Relaxed structures from a DFT study of an As vacancy near the interface of Al2O3 on As-terminated In0.5Ga0.5As(001)

They can include metastable forms and reference structures, such as a clean host or a free molecule. Learned potentials proposed many of the starting structures, and made any amorphous part.

A periodic cell (Al58As55Ga24H4In24O81, charge +1), relaxed in r2SCAN:
246
Lattice="11.849 0 0 0 11.7451 0 -0.5169 -0.4714 31.2563" pbc="T T T"
As 0.947 0.697 0.235
As 4.134 4.654 0.212
As 7.953 2.039 0.258
As 8.128 7.698 0.273
As 10.64 4.777 0.411
H 5.241 5.674 0.434
As 0.66 6.445 0.509
As 3.476 9.305 0.633
As 9.607 9.659 0.659
In 11.804 2.704 1.574
In 5.799 8.675 1.558
Ga 2.656 11.412 1.614
In 5.721 2.875 1.697
Ga 8.52 11.703 1.757
Ga 2.618 5.653 1.909
Ga 9.012 5.885 1.876
In 11.691 8.551 1.904
As 4.118 1.226 3.045
As 10.085 1.334 3.12
As 7.384 4.362 3.123
As 4.184 7.134 3.18
As 7.257 10.116 3.228
As 1.415 4.058 3.317
As 1.404 10.07 3.318
As 10.138 7.227 3.543
Ga 8.684 2.773 4.577
Ga 2.854 2.659 4.677
In 5.716 5.67 4.694
Ga 2.814 8.566 4.681
In 5.655 11.57 4.685
In 11.581 11.552 4.663
In 11.729 5.588 4.805
Ga 8.645 8.692 4.789
As 1.432 1.214 6.123
As 7.324 1.301 6.091
As 4.17 4.15 6.167
As 10.002 4.182 6.169
As 1.479 7.122 6.204
As 7.278 7.164 6.191
As 4.161 10.001 6.197
As 10.043 10.12 6.215
In 11.649 2.695 7.55
In 5.8 2.762 7.634
Ga 2.856 5.66 7.629
Ga 8.651 5.697 7.634
In 11.67 8.595 7.622
Ga 2.756 11.459 7.581
Ga 8.665 11.592 7.601
In 5.705 8.521 7.779
As 4.181 1.194 9.022
As 1.364 4.254 9.036
As 10.076 1.258 9.059
As 10.038 7.159 9.094
As 1.439 10.033 9.115
As 7.318 10.129 9.092
As 7.306 4.258 9.152
As 4.198 6.924 9.292
Ga 2.467 2.443 10.16
Ga 8.72 2.749 10.476
In 11.65 11.52 10.528
In 11.566 5.637 10.576
Ga 2.831 8.551 10.559
Ga 8.663 8.654 10.554
In 5.783 11.578 10.632
In 5.637 5.311 10.977
As 1.348 1.364 11.992
As 7.338 1.441 12.017
As 1.33 7.148 11.988
As 7.264 7.171 11.986
As 4.172 10.05 11.999
As 10.033 10.152 12.036
As 9.996 4.193 12.052
In 5.714 3.227 13.176
Ga 2.838 -0.105 13.301
Ga 8.648 5.767 13.439
Ga 8.746 0.024 13.471
In -0.202 8.704 13.517
In -0.217 2.838 13.573
In 5.794 8.67 13.557
Ga 2.344 6.004 13.846
As 4.189 1.483 14.592
As 1.438 10.306 14.788
As 9.971 7.196 14.889
As 7.419 10.313 14.868
As 7.284 4.449 15.016
As 4.048 7.201 14.98
As 10.12 1.366 15.13
As 1.301 4.258 15.196
In 5.626 -0.045 16.236
Ga 8.781 8.842 16.327
Ga 2.858 8.969 16.291
Ga 2.847 2.563 16.367
Ga 8.658 2.951 16.427
In -0.08 -0.189 16.596
In 5.556 5.762 16.598
In 11.465 5.855 16.556
As 0.773 8.037 17.504
As 6.576 8.056 17.498
H 8.394 0.349 17.708
As 2.149 0.626 17.723
As 4.576 3.575 17.734
As 7.305 1.406 17.759
As 4.697 9.753 17.797
As 10.656 9.525 17.93
As 9.964 4.517 18.256
H 1.107 7.769 18.958
Al 3.015 3.986 19.425
O 9.607 -0.199 19.722
O 1.411 4.7 19.739
O 6.876 5.94 19.803
O 0.009 1.99 19.928
Al -0.157 3.779 19.858
Al 6.916 7.886 19.9
Al 1.593 1.09 20.038
Al 8.63 5.746 19.974
Al 7.465 1.787 20.202
O 6.943 9.658 20.181
O 4.527 0.38 20.317
O 8.774 7.522 20.389
Al 10.414 1.088 20.485
O 9.139 2.372 20.512
O 3.825 5.194 20.548
Al 8.343 10.707 20.507
O 2.76 2.514 20.566
Al 5.643 10.865 20.642
O 6.083 2.825 20.706
Al 4.487 1.987 20.779
Al 5.476 5.785 20.866
O 7.141 0.206 20.953
Al 2.135 5.87 21.034
O 5.452 7.555 21.07
O 1.158 -0.096 21.233
O 2.639 7.548 21.399
O 11.156 3.89 21.585
O 8.742 4.993 21.6
O 0.389 6.421 21.591
Al 9.856 8.275 21.65
O -0.293 8.927 21.826
O 9.143 9.904 21.864
Al 9.341 3.356 22.012
Al 4.145 8.35 22.01
O 4.747 10.066 22.018
O 10.519 0.78 22.263
Al 0.673 10.439 22.343
O 6.24 5.166 22.393
Al 1.088 7.886 22.381
O 4.393 2.696 22.497
Al 6.173 3.365 22.459
O 1.99 4.8 22.501
O 7.794 2.586 22.632
Al 0.185 5.025 22.626
Al 2.723 3.262 22.826
Al 7.927 5.932 22.923
O 9.302 7.191 22.979
O 1.95 9.429 23.019
Al 9.751 10.877 23.208
Al 11.418 1.878 23.34
O 1.252 2.449 23.329
Al 4.805 11.002 23.583
O 5.899 0.777 23.727
O 10.103 3.033 23.672
O 4.113 7.739 23.712
O 11.43 10.762 23.797
O 8.487 0.052 23.999
Al 7.482 1.507 24.004
O 3.546 0.537 24.125
O 1.24 7.33 24.082
O 7.104 7.102 24.212
O 6.115 3.176 24.305
O -0.395 5.194 24.319
Al 4.651 1.956 24.446
O 8.313 4.882 24.387
O 6.152 10.044 24.373
O 9.079 9.469 24.516
O 3.238 3.324 24.641
Al 8.828 7.747 24.616
Al 2.592 8.594 24.557
Al 5.41 7.206 24.777
O 3.782 9.986 24.847
Al 9.962 4.324 24.906
O -0.043 1.416 25.021
Al 7.738 10.477 24.961
Al 6.689 4.634 25.121
Al 1.517 2.394 25.236
O 5.134 5.502 25.273
Al 0.826 6.115 25.317
Al -0.126 -0.28 25.391
Al 3.031 -0.287 25.675
O 7.905 1.675 25.804
Al 3.623 4.639 25.829
O 2.482 5.91 25.937
O 1.364 10.748 25.927
O 9.588 6.985 25.951
Al 5.34 9.863 25.992
O 2.467 1.309 26.293
O 4.957 1.974 26.266
O 0.981 3.686 26.262
O 5.345 8.105 26.313
O 2.251 8.447 26.317
O 9.865 3.469 26.447
O 10.322 0.033 26.478
Al 9.543 1.671 26.591
O 7.136 10.263 26.597
Al 6.57 2.325 26.781
O 6.825 4.09 26.764
O 0.311 6.717 26.909
O 4.427 11.117 26.883
Al 10.598 7.553 27.248
O 11.16 9.251 27.267
Al 1.152 9.56 27.34
Al 3.514 2.04 27.545
O 3.531 3.86 27.459
Al 2.161 6.99 27.474
Al 1.11 3.653 27.997
Al 5.223 7.62 28.046
Al 10.641 10.826 27.992
O 3.849 6.526 28.246
Al 9.702 3.705 28.303
Al 7.71 10.015 28.262
O 9.392 1.927 28.364
O 6.914 2.026 28.448
Al 6.767 4.844 28.36
O 6.604 6.58 28.426
O 8.421 8.458 28.38
O 0.484 11.134 28.372
O 1.867 2.13 28.633
O 11.36 4.102 28.697
O 1.697 5.291 28.712
O 1.788 8.447 28.659
O 9.069 11.108 28.732
Al 4.766 11.216 28.65
O 8.477 4.91 28.767
O 10.357 6.755 28.84
O 4.72 9.157 28.785
O 4.469 1.336 28.905
Al 3.628 4.892 28.985
O 6.563 11.17 29.011
Al 8.453 6.851 29.1
Al 8.015 0.799 29.211
O 5.436 4.099 29.234
O 2.994 11.034 29.199
Al 1.57 0.453 29.358
Al -0.07 5.732 29.35
Al 3.076 9.269 29.587
Al 5.676 2.353 29.717
H 9.519 9.396 30.488

A periodic cell (Al58As55Ga24H4In24O81, charge +3), relaxed in r2SCAN:
246
Lattice="11.849 0 0 0 11.7451 0 -0.5169 -0.4714 31.2563" pbc="T T T"
As 7.948 2.051 0.221
As 4.111 4.662 0.175
As 0.596 6.493 0.227
As 8.302 7.764 0.211
As 0.951 0.685 0.291
As 10.628 4.785 0.308
H 5.197 5.705 0.393
As 9.723 9.765 0.619
As 3.753 9.479 0.933
In 6.214 8.849 1.427
In -0.016 2.789 1.549
In 5.693 2.927 1.609
Ga 8.579 0.055 1.733
Ga 2.457 5.729 1.667
Ga 9.101 5.91 1.845
In 11.749 8.535 1.803
Ga 2.573 11.579 1.861
As 3.876 7.571 2.644
As 7.382 4.439 2.996
As 4.159 1.337 3.084
As 10.081 1.483 3.088
As 1.429 4.196 3.256
As 1.268 10.151 3.344
As 7.371 10.253 3.269
As 10.182 7.299 3.494
Ga 2.865 2.811 4.636
Ga 8.669 2.887 4.573
Ga 2.738 8.711 4.642
In 11.529 -0.005 4.684
In 5.914 5.774 4.676
In 5.675 11.648 4.705
In 11.74 5.668 4.796
Ga 8.755 8.803 4.776
As 1.457 1.353 6.082
As 7.327 1.411 6.073
As 10 4.278 6.148
As 4.181 4.371 6.051
As 1.49 7.218 6.167
As 7.328 7.341 6.176
As 4.153 10.074 6.152
As 10.078 10.241 6.231
In 11.65 2.793 7.547
Ga 2.767 11.568 7.546
Ga 8.662 -0.048 7.61
In 5.802 2.926 7.579
Ga 2.87 5.801 7.628
Ga 8.665 5.789 7.636
In 11.706 8.703 7.624
In 5.691 8.632 7.786
As 4.189 1.328 8.953
As 10.085 1.351 9.049
As 1.375 4.362 8.998
As 7.303 4.37 9.137
As 10.053 7.264 9.067
As 1.465 10.148 9.097
As 7.317 10.23 9.08
As 4.221 7.018 9.291
Ga 2.46 2.535 10.133
In 11.657 -0.137 10.532
Ga 8.724 2.848 10.463
In 5.776 -0.048 10.605
In 11.575 5.735 10.566
Ga 2.844 8.65 10.553
Ga 8.666 8.743 10.552
In 5.631 5.374 11.013
As 1.359 1.456 11.974
As 7.35 1.524 11.996
As 10.003 4.283 12.031
As 1.339 7.242 11.97
As 7.27 7.25 11.97
As 4.186 10.149 11.974
As 10.043 10.227 12.027
In 5.736 3.271 13.213
Ga 2.839 -0.029 13.292
Ga 8.65 5.848 13.437
Ga 8.745 0.092 13.469
In 5.8 8.75 13.544
In -0.201 8.773 13.525
In -0.221 2.917 13.565
Ga 2.344 6.078 13.833
As 4.184 1.542 14.597
As 1.451 10.374 14.779
As 9.979 7.254 14.896
As 7.419 10.376 14.865
As 7.296 4.518 15.02
As 4.06 7.264 14.956
As 10.126 1.429 15.113
As 1.3 4.332 15.182
In 5.617 0.004 16.245
Ga 8.779 8.9 16.331
Ga 2.862 9.017 16.286
Ga 2.835 2.633 16.364
Ga 8.669 3.004 16.432
In -0.076 -0.131 16.59
In 5.541 5.812 16.599
In 11.46 5.9 16.576
As 0.781 8.087 17.494
As 6.582 8.087 17.504
H 8.395 0.384 17.679
As 2.152 0.69 17.722
As 7.309 1.444 17.742
As 4.562 3.62 17.738
As 4.707 9.785 17.799
As 10.664 9.581 17.924
As 9.971 4.518 18.259
H 1.129 7.84 18.948
Al 2.996 3.969 19.449
O 9.555 -0.231 19.722
O 1.388 4.67 19.776
O 6.846 5.915 19.817
Al -0.175 3.742 19.884
Al 6.887 7.85 19.915
O -0.01 1.95 19.951
Al 8.604 5.715 19.976
Al 1.582 1.06 20.06
Al 7.446 1.758 20.19
O 6.903 9.613 20.214
O 4.463 0.337 20.33
O 8.756 7.489 20.381
Al 10.385 1.045 20.479
O 9.123 2.337 20.514
Al 8.297 10.671 20.515
O 2.742 2.502 20.635
O 3.799 5.155 20.591
Al 5.589 10.82 20.632
O 6.059 2.791 20.709
Al 4.474 1.942 20.797
O 7.09 0.177 20.928
Al 5.451 5.747 20.888
Al 2.104 5.826 21.085
O 5.418 7.512 21.099
O 1.156 -0.146 21.238
O 2.596 7.5 21.455
O 11.139 3.845 21.614
O 8.716 4.945 21.597
Al 9.833 8.235 21.645
O 0.359 6.364 21.67
O -0.313 8.879 21.838
O 9.12 9.864 21.861
Al 9.325 3.315 22.016
Al 4.107 8.3 22.042
O 4.703 10.018 22.026
O 10.499 0.72 22.259
Al 0.668 10.384 22.342
O 6.22 5.117 22.416
Al 1.042 7.832 22.447
O 4.394 2.621 22.523
Al 6.159 3.315 22.466
O 1.979 4.748 22.546
O 7.777 2.539 22.634
Al 0.176 4.953 22.687
Al 2.702 3.183 22.772
Al 7.905 5.877 22.925
O 9.262 7.145 22.966
O 1.923 9.376 23.065
Al 9.752 10.85 23.181
Al 11.405 1.82 23.332
O 1.235 2.386 23.313
Al 4.78 10.939 23.586
O 5.888 0.705 23.733
O 10.087 2.972 23.682
O 4.072 7.689 23.754
O 11.418 10.705 23.796
O 8.471 -0.01 23.981
Al 7.473 1.445 23.99
O 3.526 0.458 24.147
O 1.151 7.324 24.187
O 6.098 3.114 24.323
O 7.082 7.035 24.253
Al 4.632 1.887 24.431
O 8.293 4.829 24.393
O 11.439 5.131 24.385
O 6.117 9.966 24.378
O 9.063 9.413 24.531
O 3.214 3.237 24.638
Al 8.819 7.693 24.602
Al 2.552 8.544 24.606
Al 5.383 7.159 24.8
Al 9.932 4.258 24.913
O 3.762 9.919 24.892
Al 7.711 10.416 24.926
O -0.039 1.343 25.005
Al 6.651 4.596 25.108
Al 1.525 2.315 25.224
O 5.084 5.453 25.284
Al -0.12 -0.35 25.384
Al 0.728 6.107 25.424
Al 3.01 -0.365 25.702
O 7.927 1.617 25.784
Al 3.564 4.571 25.806
O 9.655 6.949 25.905
O 2.407 5.836 25.976
Al 5.32 9.812 26.005
O 1.346 10.651 25.963
O 2.451 1.222 26.315
O 4.962 1.834 26.256
O 0.991 3.564 26.298
O 5.339 8.058 26.356
O 2.235 8.357 26.392
O 10.37 -0.001 26.516
O 9.847 3.415 26.458
Al 9.556 1.622 26.583
O 7.121 10.244 26.581
Al 6.572 2.256 26.727
O 6.794 4.029 26.75
O 4.36 10.974 26.984
O 0.257 6.62 27.144
Al 10.356 7.659 27.326
O 11.178 9.232 27.338
O 3.579 3.758 27.426
Al 1.164 9.477 27.404
Al 3.545 1.941 27.523
Al 2.212 6.898 27.517
Al 1.12 3.522 28.023
Al 10.71 10.831 28.03
Al 5.226 7.545 28.069
O 8.544 8.37 28.175
Al 7.768 9.947 28.2
Al 9.704 3.647 28.307
Al 6.755 4.771 28.341
O 3.882 6.429 28.255
O 6.914 1.907 28.392
O 9.406 1.862 28.373
O 6.625 6.527 28.445
O 0.568 11.058 28.453
O 11.367 4.071 28.647
O 1.913 2.034 28.685
O 1.766 5.166 28.675
O 9.101 11.039 28.735
Al 4.783 11.1 28.729
O 8.453 4.831 28.76
O 10.252 6.699 28.831
O 1.823 8.351 28.758
O 4.471 1.225 28.914
Al 3.639 4.776 28.946
Al -0.034 5.797 28.938
O 4.725 9.011 28.935
Al 8.43 6.775 29.045
O 6.596 11.03 29.038
Al 8.039 0.732 29.185
O 5.448 4.005 29.23
Al 1.648 0.376 29.445
O 3.066 10.901 29.464
Al 5.7 2.258 29.661
Al 3.097 9.115 29.709
H 9.611 9.496 30.442

A periodic cell (Al58As55Ga24H4In24O81, net moment 1 μB), relaxed in r2SCAN:
246
Lattice="11.849 0 0 0 11.7451 0 -0.5169 -0.4714 31.2563" pbc="T T T"
As 0.954 0.709 0.231
As 7.946 2.045 0.242
As 4.134 4.66 0.199
As 8.129 7.704 0.267
As 10.647 4.785 0.405
H 5.244 5.679 0.412
As 0.666 6.456 0.501
As 3.481 9.315 0.626
As 9.61 9.665 0.652
In 11.808 2.714 1.576
In 5.799 8.68 1.564
Ga 2.66 11.421 1.615
In 5.724 2.885 1.698
Ga 8.523 11.711 1.752
Ga 2.626 5.663 1.905
Ga 9.016 5.894 1.871
In 11.694 8.56 1.905
As 4.123 1.233 3.045
As 10.088 1.34 3.117
As 7.39 4.372 3.121
As 4.189 7.141 3.184
As 7.263 10.125 3.225
As 1.426 4.067 3.313
As 1.408 10.08 3.32
As 10.144 7.232 3.541
Ga 8.69 2.781 4.582
Ga 2.86 2.669 4.684
In 5.725 5.679 4.704
Ga 2.819 8.577 4.693
In 5.662 11.578 4.692
In 11.587 11.564 4.673
In 11.743 5.598 4.809
Ga 8.652 8.7 4.793
As 1.437 1.227 6.13
As 7.33 1.311 6.094
As 4.18 4.155 6.172
As 10.017 4.187 6.165
As 1.486 7.131 6.213
As 7.286 7.178 6.197
As 4.168 10.013 6.204
As 10.048 10.128 6.22
In 11.653 2.705 7.571
Ga 2.865 5.664 7.645
Ga 8.67 5.707 7.636
In 11.674 8.605 7.641
Ga 2.763 11.473 7.597
Ga 8.669 11.601 7.614
In 5.807 2.767 7.653
In 5.71 8.531 7.796
As 4.184 1.208 9.044
As 1.364 4.268 9.049
As 10.08 1.263 9.074
As 7.333 4.268 9.145
As 10.042 7.168 9.107
As 1.445 10.045 9.123
As 7.322 10.143 9.104
As 4.204 6.934 9.299
Ga 2.466 2.461 10.19
Ga 8.732 2.765 10.501
In 11.607 5.695 10.612
Ga 2.801 8.534 10.584
Ga 8.673 8.673 10.576
In 11.654 11.524 10.551
In 5.784 11.582 10.662
In 5.671 5.329 10.976
As 1.35 1.366 12.011
As 7.324 1.469 12.036
As 7.273 7.192 12.001
As 4.178 10.034 12.011
As 10.03 4.205 12.06
As 1.389 7.126 12.051
As 10.051 10.15 12.064
In 5.664 3.273 13.187
Ga 2.85 -0.11 13.311
Ga 8.659 5.772 13.439
Ga 8.739 0.03 13.476
In -0.158 8.674 13.528
In -0.187 2.857 13.617
Ga 2.709 5.603 13.552
In 5.764 8.628 13.612
As 4.182 1.485 14.614
As 1.45 10.308 14.808
As 9.986 7.189 14.899
As 7.416 10.3 14.865
As 7.277 4.464 15.017
As 3.986 7.157 14.96
As 10.121 1.368 15.131
As 1.351 4.272 15.202
In 5.625 -0.057 16.231
Ga 8.787 8.839 16.328
Ga 2.865 8.933 16.293
Ga 2.8 2.565 16.374
Ga 8.66 2.962 16.414
In 11.503 5.827 16.537
In -0.076 -0.186 16.608
In 5.529 5.783 16.58
As 0.769 8.027 17.508
As 6.582 8.052 17.508
H 8.399 0.355 17.693
As 7.308 1.409 17.736
As 4.561 3.559 17.747
As 2.155 0.625 17.754
As 4.71 9.752 17.818
As 10.656 9.522 17.935
As 9.954 4.532 18.251
H 1.102 7.764 18.963
Al 2.998 3.989 19.423
O 9.586 -0.206 19.728
O 1.394 4.697 19.739
Al -0.179 3.776 19.846
O 6.868 5.933 19.812
O -0.003 1.985 19.938
Al 6.91 7.877 19.901
Al 8.623 5.738 19.969
Al 1.583 1.089 20.058
Al 7.46 1.78 20.166
O 6.931 9.643 20.197
O 4.489 0.396 20.318
O 8.765 7.514 20.395
Al 10.399 1.08 20.481
O 9.129 2.362 20.51
Al 8.316 10.704 20.51
O 2.734 2.54 20.649
O 3.811 5.193 20.552
Al 5.601 10.854 20.582
Al 4.496 2.012 20.746
O 6.099 2.835 20.693
O 7.105 0.206 20.916
Al 5.466 5.778 20.866
Al 2.119 5.87 21.032
O 5.44 7.545 21.072
O 1.145 -0.095 21.251
O 2.623 7.548 21.397
O 11.143 3.885 21.579
O 8.735 4.987 21.6
O 0.375 6.418 21.593
Al 9.842 8.275 21.647
O -0.308 8.925 21.831
O 9.128 9.904 21.867
Al 9.332 3.35 22.005
Al 4.134 8.348 21.998
O 4.724 10.065 21.993
O 10.503 0.768 22.262
Al 0.658 10.433 22.349
O 6.235 5.162 22.396
Al 1.073 7.881 22.381
O 4.415 2.691 22.487
Al 6.18 3.361 22.45
O 1.978 4.79 22.492
O 7.794 2.58 22.638
Al 0.177 5.014 22.618
Al 2.707 3.222 22.717
Al 7.922 5.929 22.915
O 9.293 7.189 22.979
O 1.933 9.424 23.022
Al 9.743 10.882 23.202
Al 11.411 1.87 23.327
O 1.241 2.438 23.295
Al 4.796 11.001 23.557
O 5.891 0.769 23.731
O 10.099 3.024 23.667
O 4.102 7.738 23.703
O 11.418 10.759 23.802
O 8.476 0.048 23.997
Al 7.472 1.504 24.003
O 3.534 0.534 24.102
O 1.232 7.322 24.081
O 7.095 7.093 24.213
O 6.116 3.171 24.303
O 11.444 5.19 24.31
Al 4.636 1.962 24.418
O 8.311 4.881 24.381
O 6.138 10.031 24.352
Al 2.584 8.588 24.55
O 9.068 9.463 24.517
O 3.223 3.314 24.604
Al 8.819 7.742 24.615
Al 5.397 7.201 24.766
O 3.772 9.986 24.833
Al 9.956 4.315 24.894
Al 7.721 10.468 24.944
O -0.036 1.42 25.007
Al 6.681 4.638 25.105
Al 1.53 2.405 25.197
O 5.122 5.496 25.257
Al 0.823 6.098 25.309
Al -0.126 -0.271 25.387
Al 3.024 -0.283 25.656
O 7.899 1.674 25.801
Al 3.608 4.626 25.795
O 2.483 5.912 25.927
O 1.359 10.75 25.924
O 9.578 6.984 25.951
Al 5.324 9.861 25.972
O 4.944 1.978 26.248
O 0.983 3.696 26.232
O 2.459 1.313 26.271
O 5.332 8.102 26.301
O 2.247 8.448 26.311
O 9.86 3.467 26.44
O 10.323 0.041 26.473
Al 9.534 1.673 26.586
O 7.119 10.259 26.581
Al 6.558 2.332 26.763
O 6.82 4.096 26.75
O 0.308 6.713 26.898
O 4.418 11.118 26.867
Al 10.598 7.551 27.239
O 11.156 9.25 27.261
Al 1.148 9.562 27.333
O 3.519 3.86 27.439
Al 3.506 2.04 27.524
Al 2.157 6.989 27.463
Al 1.108 3.657 27.97
Al 5.216 7.621 28.034
Al 10.634 10.825 27.982
O 3.844 6.528 28.239
Al 7.699 10.017 28.246
Al 9.697 3.708 28.295
Al 6.762 4.847 28.345
O 9.384 1.931 28.359
O 6.903 2.028 28.43
O 6.598 6.583 28.416
O 8.412 8.463 28.372
O 0.475 11.134 28.367
O 1.857 2.131 28.612
Al 4.757 11.218 28.633
O 11.358 4.103 28.678
O 1.692 5.291 28.696
O 1.782 8.447 28.652
O 9.058 11.112 28.715
O 8.471 4.912 28.757
O 10.354 6.756 28.832
O 4.714 9.159 28.772
O 4.459 1.339 28.888
Al 3.624 4.89 28.967
O 6.553 11.173 28.996
Al 8.449 6.856 29.092
Al 8.004 0.803 29.198
O 5.427 4.101 29.214
O 2.986 11.035 29.183
Al 1.564 0.457 29.346
Al -0.073 5.73 29.343
Al 3.071 9.27 29.579
Al 5.667 2.355 29.702
H 9.523 9.401 30.481

A periodic cell (Al58As55Ga24H4In24O81, charge -1), relaxed in r2SCAN:
246
Lattice="11.849 0 0 0 11.7451 0 -0.5169 -0.4714 31.2563" pbc="T T T"
As 0.965 0.711 0.23
As 7.95 2.052 0.232
As 4.149 4.664 0.188
As 8.14 7.704 0.262
As 10.664 4.787 0.399
H 5.262 5.681 0.393
As 0.684 6.46 0.501
As 3.495 9.317 0.623
As 9.626 9.665 0.644
In -0.027 2.716 1.58
In 5.812 8.681 1.568
Ga 2.674 11.423 1.617
In 5.738 2.889 1.702
Ga 8.541 11.713 1.747
Ga 2.651 5.664 1.902
Ga 9.031 5.893 1.866
In 11.708 8.563 1.907
As 4.138 1.235 3.042
As 10.106 1.336 3.115
As 7.409 4.375 3.121
As 4.211 7.14 3.188
As 7.284 10.127 3.219
As 1.456 4.064 3.304
As 1.423 10.083 3.32
As 10.161 7.229 3.537
Ga 8.712 2.779 4.585
Ga 2.878 2.664 4.696
In 5.753 5.685 4.718
Ga 2.839 8.581 4.696
In 5.686 11.586 4.689
In 11.606 11.565 4.687
In -0.074 5.597 4.797
Ga 8.675 8.701 4.796
As 1.455 1.223 6.148
As 7.354 1.309 6.094
As 10.061 4.179 6.146
As 4.202 4.154 6.172
As 1.501 7.136 6.208
As 7.318 7.186 6.207
As 4.19 10.025 6.193
As 10.067 10.126 6.229
In 11.665 2.701 7.598
Ga 2.884 5.671 7.642
Ga 8.729 5.703 7.624
Ga 2.789 11.463 7.617
Ga 8.69 11.601 7.634
In 5.828 2.763 7.662
In 11.697 8.606 7.662
In 5.737 8.56 7.796
As 4.216 1.191 9.056
As 10.091 1.258 9.103
As 1.387 4.27 9.053
As 7.408 4.254 9.1
As 10.078 7.16 9.128
As 7.342 10.157 9.129
As 1.475 10.028 9.15
As 4.232 6.959 9.262
Ga 2.49 2.453 10.184
Ga 8.708 2.734 10.552
Ga 2.82 8.489 10.624
Ga 8.707 8.682 10.597
In -0.171 11.519 10.571
In 5.835 -0.132 10.726
In 11.66 5.707 10.658
In 5.729 5.326 10.86
As 1.374 1.379 12.023
As 7.276 7.197 11.978
As 4.192 10.032 12.019
As 7.231 1.582 12.137
As 10.037 4.21 12.065
As 1.528 6.995 12.139
As 10.098 10.13 12.09
In 5.225 3.599 13.205
Ga 2.853 -0.125 13.335
Ga 8.701 0.048 13.429
Ga 8.635 5.764 13.432
In -0.097 8.592 13.518
In -0.18 2.87 13.634
In 5.748 8.592 13.625
Ga 2.927 5.334 13.664
As 4.177 1.469 14.635
As 1.44 10.29 14.819
As 7.422 10.282 14.845
As 9.983 7.168 14.895
As 7.192 4.465 14.971
As 3.96 7.153 15.012
As 10.103 1.358 15.106
As 1.332 4.237 15.288
In 5.632 -0.085 16.212
Ga 8.596 2.947 16.332
Ga 8.795 8.835 16.315
Ga 2.86 8.938 16.329
Ga 2.77 2.493 16.405
In -0.101 -0.192 16.601
In 5.541 5.795 16.611
In 11.479 5.815 16.557
As 0.75 8.021 17.527
As 6.594 8.064 17.529
H 8.411 0.369 17.679
As 7.302 1.404 17.714
As 2.132 0.565 17.793
As 4.541 3.527 17.777
As 10.639 9.518 17.937
As 4.723 9.765 17.856
As 9.918 4.526 18.256
H 1.069 7.756 18.987
Al 2.971 3.999 19.42
O 9.569 -0.206 19.737
O 1.371 4.707 19.741
Al -0.204 3.781 19.839
O 6.858 5.934 19.826
O -0.017 1.989 19.944
Al 6.904 7.878 19.913
Al 8.615 5.737 19.97
Al 1.568 1.089 20.075
Al 7.455 1.782 20.136
O 6.92 9.636 20.226
O 4.465 0.422 20.328
O 8.755 7.512 20.409
Al 10.387 1.08 20.48
O 9.117 2.361 20.514
Al 8.294 10.708 20.516
Al 5.565 10.855 20.537
O 3.793 5.202 20.552
Al 4.496 2.055 20.687
O 2.704 2.556 20.675
O 6.117 2.852 20.683
O 7.079 0.213 20.887
Al 5.452 5.778 20.87
Al 2.102 5.878 21.031
O 5.425 7.543 21.08
O 1.125 -0.08 21.282
O 2.606 7.555 21.399
O 11.131 3.884 21.581
O 8.727 4.987 21.605
O 0.36 6.422 21.6
Al 9.829 8.282 21.652
O -0.32 8.929 21.838
O 9.116 9.911 21.873
Al 9.321 3.35 22.006
Al 4.12 8.355 21.992
O 4.7 10.073 21.977
O 10.487 0.769 22.266
Al 6.176 3.36 22.441
O 6.226 5.165 22.403
Al 1.059 7.884 22.385
Al 0.644 10.434 22.359
O 4.417 2.705 22.463
O 1.968 4.793 22.489
O 7.79 2.584 22.648
Al 0.169 5.011 22.617
Al 2.697 3.212 22.663
Al 7.916 5.933 22.913
O 9.286 7.193 22.986
O 1.919 9.427 23.029
Al 9.735 10.898 23.197
Al 11.407 1.875 23.318
O 1.234 2.447 23.283
Al 4.786 11.009 23.537
O 5.881 0.772 23.732
O 10.093 3.024 23.669
O 4.091 7.744 23.7
O 11.405 10.761 23.81
O 8.463 0.05 23.998
Al 7.46 1.507 24.005
O 3.523 0.542 24.091
O 1.224 7.325 24.085
O 7.087 7.094 24.216
O 6.106 3.174 24.3
O 11.435 5.192 24.309
O 6.126 10.032 24.339
Al 4.624 1.971 24.404
O 8.305 4.886 24.381
Al 2.576 8.592 24.548
O 9.057 9.463 24.524
O 3.217 3.315 24.59
Al 8.81 7.742 24.619
Al 5.387 7.204 24.759
O 3.762 9.994 24.826
Al 9.949 4.317 24.891
Al 7.708 10.465 24.934
O -0.033 1.426 24.998
Al 6.672 4.644 25.094
Al 1.534 2.416 25.178
O 5.112 5.5 25.253
Al 0.818 6.094 25.307
Al -0.129 -0.26 25.386
Al 3.017 -0.274 25.646
O 7.892 1.68 25.801
Al 3.598 4.626 25.782
O 2.48 5.917 25.923
O 1.354 10.756 25.923
O 9.571 6.986 25.956
Al 5.311 9.867 25.96
O 4.936 1.984 26.241
O 0.984 3.705 26.219
O 2.452 1.321 26.263
O 5.321 8.108 26.293
O 2.243 8.455 26.311
O 9.856 3.471 26.439
O 10.322 0.053 26.472
Al 9.525 1.679 26.585
O 7.105 10.262 26.573
O 6.815 4.104 26.741
Al 6.548 2.34 26.756
O 0.305 6.718 26.894
O 4.41 11.125 26.859
Al 10.596 7.555 27.238
O 11.152 9.255 27.261
Al 1.146 9.569 27.332
O 3.51 3.865 27.431
Al 3.502 2.045 27.515
Al 2.152 6.994 27.46
Al 1.109 3.664 27.958
Al 5.212 7.628 28.026
Al 10.629 10.831 27.978
O 3.84 6.534 28.234
Al 7.691 10.022 28.237
Al 9.695 3.713 28.294
Al 6.76 4.856 28.335
O 9.379 1.938 28.358
O 6.896 2.033 28.422
O 6.595 6.592 28.407
O 8.408 8.47 28.368
O 0.47 11.14 28.365
O 1.852 2.137 28.604
Al 4.752 11.224 28.624
O 11.358 4.108 28.667
O 1.69 5.297 28.69
O 1.779 8.453 28.651
O 9.05 11.118 28.704
O 8.468 4.919 28.75
O 10.354 6.761 28.832
O 4.71 9.165 28.764
O 4.453 1.345 28.882
Al 3.622 4.896 28.959
O 6.547 11.179 28.988
Al 8.447 6.863 29.091
Al 7.997 0.809 29.193
O 5.426 4.108 29.199
O 2.982 11.039 29.176
Al 1.561 0.463 29.343
Al -0.076 5.73 29.347
Al 3.071 9.275 29.576
Al 5.663 2.363 29.698
H 9.544 9.395 30.473
